Simulation summary

* triclinic WHfTiO6 (P1, no. 1): DFT (PBEsol) b-axis lattice constant 5.662 Å, unit cell dimension c 6.899 Å, volumetric mass density 4.426 g cm⁻³, average nearest-neighbour interatomic distance 1.840 Å
* orthorhombic B4PAs2Sb (Pmm2, no. 25): DFT (PBEsol) cell volume per atom 14 Å³/atom
* orthorhombic Cs4AgI3 (Cmmm, no. 65), at 2 GPa: DFT (PBEsol) (remark: without LO-TO splitting) highest optical phonon frequency at Γ 95 cm^-1
* Ba3V2O8 (R-3m), +0.75% uniaxial strain along [1-100]: hybrid DFT (HSE06) calculated smallest direct gap 5.545 eV; vs lab value: unstrained Ba3V2O8 (rhombohedral, R-3m): optical gap = 4.0 eV (fundamental absorption boundary, optical absorption)
* SrSnTeO6 (P312): HLE17 calculated smallest direct gap 3.480 eV
* Mn6Al2GaSi3 (Immm): DFT (PBEsol) calculated bandgap 0.0 eV
* cubic Ti2NbIn (Fm-3m, no. 225): DFT-LDA cell volume per atom 17 Å³/atom
* cubic HgGa7 (Fm-3m, no. 225): DFT (PBEsol) cell volume per atom 18 Å³/atom
* trigonal CsHgInBr6 (P312, no. 149): PET-MAD-S 1.6 (machine-learned potential) enthalpy of formation -1.2 eV/atom
* tetragonal hafnium silicate (I41/amd, no. 141), +1.5% biaxial strain in the (001) plane: hybrid DFT (HSE06) calculated bandgap 7.0 eV; vs lab value: unstrained HfSiO4 (amorphous): band gap = 6.0 eV
* orthorhombic AgRuGa (Pmmm, no. 47): LDA (VWN) calculated bandgap 0.0 eV
* trigonal Sn2PtSe6 (P-31m, no. 162): hybrid DFT (HSE06) calculated bandgap 1.5 eV
* triclinic Ga3Al2Bi4Sb (P1, no. 1): r2SCAN+D4 cell volume per atom 31 Å³/atom
* monoclinic Ag4AuSn (C2, no. 5), -2.4% uniaxial strain along [001]: DFT-LDA near-Fermi-level density of states (DOS, window half-width ≈ 0.2 eV) 0.257 states/eV per atom, axial stress under uniaxial loading (tensile positive) -2.447 GPa
* orthorhombic Mn4PtNi (Cmmm, no. 65): DFT (PBEsol) (remark: doubtful) cell volume per atom 12 Å³/atom
* Mo4SeTe7 (Cm): rVV10 cell volume per atom 26 Å³/atom
* Ga3AlPAs3 (Pmm2), +0.75% uniaxial strain along [010]: hybrid DFT (HSE06) calculated bandgap 1.8 eV
* HfGe (Cmcm): DFT (PBEsol) lowest optical phonon frequency at Γ (imaginary shown as negative) 83.13 cm^-1
* Na2CaO2 (P-3m1): DFT (PBEsol) bulk modulus B 66 GPa
* tetragonal Zr2PdZn (P4/mmm, no. 123): DFT (PBEsol) bulk modulus B 135 GPa
* tetragonal TaNi (P4/nmm, no. 129): DFT (r2SCAN) (remark: without LO-TO splitting) highest optical phonon frequency at Γ 226 cm^-1
* monoclinic CuCo3Pt2 (P2/m, no. 10): DFT (PBEsol) volumetric mass density 14.14 g cm⁻³, average nearest-neighbour interatomic distance 2.514 Å, unit-cell parameter a 4.476 Å, b-axis lattice constant 2.621 Å, unit cell dimension c 6.310 Å, conventional unit cell angle β 90.30 deg
* orthorhombic Ta4CN3 (Pmm2, no. 25): LAK calculated bandgap 0.0 eV
* monoclinic strontium carbonate (C2/m, no. 12): optB88-vdW (remark: doubtful: it includes the strain energy of another functional's geometry) E − E(R3m) 15.32 meV per atom
* trigonal Ge2SSe2Te (P3m1, no. 156): hybrid DFT (HSE06) (remark: doubtful: it includes the strain energy of another functional's geometry) enthalpy of formation 0.0 eV/atom
* tetragonal Mg2Hf2Ti (I4/mmm, no. 139): hybrid DFT (HSE06) lowest optical phonon frequency at Γ (imaginary shown as negative) 68.75 cm^-1
* trigonal Ta2NbSi3C6 (P3m1, no. 156): DFT (PBEsol) near-Fermi-level density of states (DOS, window half-width ≈ 0.4 eV) 0.364 states/eV per atom, isotropic shear modulus μ (Hill approximation) 65.57 GPa, VRH Young's modulus 178.2 GPa, elastic stiffness constant C11 381.7 GPa, elastic stiffness constant C12 114.6 GPa, elastic stiffness constant C13 129.2 GPa
* monoclinic Ga3AlNAs3 (Cm, no. 8): DFT-LDA cell volume per atom 19 Å³/atom
* monoclinic Tl2GeSeTe (P21/m, no. 11): hybrid DFT (HSE06) calculated smallest direct gap 0.973 eV
* orthorhombic CaAuLi (Imm2, no. 44), at 1.5 GPa: DFT (r2SCAN) unit-cell parameter a 4.454 Å, b-axis lattice constant 7.418 Å, unit cell dimension c 7.691 Å, volumetric mass density 6.378 g cm⁻³, average nearest-neighbour interatomic distance 2.775 Å, min. Li–1NN distance 2.596 Å
* rhombohedral In5NP4 (R3m, no. 160), +3% uniaxial strain along [0001], other dimensions held: DFT (PBEsol) lowest optical phonon frequency at Γ (imaginary shown as negative) 37.74 cm^-1
* tetragonal Zr2AgIn (P4/mmm, no. 123): HISS (remark: without LO-TO splitting) highest optical phonon frequency at Γ 181 cm^-1